{"formula": "diamond cubic Si", "sg": "Fd-3m", "case": "Te on Si's site next to interstitial O, charge +1, Cs symmetry, local vibrational mode: the highest of 2, an asymmetric Si-O-Si stretch", "xc": "PBEsol at r2SCAN's lattice", "harmonic mode frequency ω (64-site supercell, Brillouin zone sampled at one point) [1/cm]": 1065}
{"formula": "a-SiO2 with 4.1 surface OH sites per nm²", "case": "band of the O-H stretch of hydrogen-bonded OH bonded to Si (the lower in wavenumber of 2 such; one mode per cell) at the reacting site after the step O-H* + O-Hf(C5H5)(NMe2)2* → (O)2Hf(C5H5)(NMe2)* + HNMe2 (earlier: HfCp(NMe2)3 binds at O-H and loses NMe2 as HNMe2), 1.5 nm² cell", "xc": "r2SCAN+rVV10", "remark": "such values missed their lab check in r2SCAN+rVV10; one small patch, and a learned potential made the glass; the product may have lower forms", "ν̃_harm [1/cm]": 3171, "harmonic wavenumber with deuterium substituted for hydrogen [1/cm]": 2316}
{"formula": "β-Si3N4(0001) with 6.0 NH2 and 6.0 NH per nm²", "case": "band of the N-H stretch of hydrogen-bonded NH2 bonded to Hf and Si (one mode per cell) at the reacting site after the step N-H* + Hf(OMe)4 → N-Hf(OMe)3* + MeOH, 1.5 nm² cell", "xc": "r2SCAN+rVV10", "remark": "such values missed their lab check in r2SCAN+rVV10; the product may have lower forms", "ν̃_harm [1/cm]": 3334, "harmonic wavenumber with deuterium substituted for hydrogen [1/cm]": 2421}